Simulation summary

| Crystal | Space group | Case | Method | Remark | Result |
|---|---|---|---|---|---|
| CsNaHgS2 | I-4m2, #119 | - | r2SCAN | - | lowest zone-center optical phonon frequency (negative if imaginary) 41.12 cm^-1 |
| 2H delafossite copper(I) aluminate | - | -3.6% (11-20) biaxial strain, out-of-plane dimension fixed | WC | - | calculated direct gap E_g,dir 2.522 eV |
| Ti2NbCuAl4 | Pmmm, #47 | - | SevenNet-0 (machine-learned potential) | - | Voigt–Reuss–Hill shear modulus 24.11 GPa; Hill-averaged Young's modulus 67.83 GPa; ν (Hill average) 0.407; longitudinal wave speed c_L in a polycrystal 5.682 km/s; speed of sound (shear waves, polycrystal) 2.253 km/s; Debye characteristic temperature from elastic data 303.3 K |
| Be2Si | Fm-3m | - | HISS | - | electronic density of states near the Fermi level (within about 0.2 eV) 0.082 states/eV per atom |
| ordered Ti0.5Hf0.5Ga3 | P4/mmm, #123 | - | PET-OMat-S (machine-learned potential) | - | lowest zone-center optical phonon frequency (negative if imaginary) 73.60 cm^-1 |
| Pt4Sb | I4/m, #87 | - | HSE06 | without LO-TO splitting | highest optical phonon frequency at Γ 173 cm^-1 |
| KAgTe | P63/mmc, #194 | - | WC | - | calculated energy band gap 0.45 eV |
| VTiS3Se | P3m1 | - | rVV10 | - | total magnetic moment per atom 0.15 μ_B/atom |